DFT results

Within r²SCAN molecular dynamics, the recoil ejection of F from the surface of initially bare amorphous InGaZnO4, then modified (added HF: 6.0 per nm²) (kick along the outward normal to the F atom, which has 1 F-Zn and 1 F-In bonds to the surface and lies 0.38 Å below the highest atom, 1.16 nm² cell at 0 K, one trajectory after a recoil of 6.129 eV) (remark: the fragment may still share charge with the slab where its flight was stopped; a learned potential made the glass) is found to have an outward normal displacement of F at t = 65.42 fs of 3.53 Å.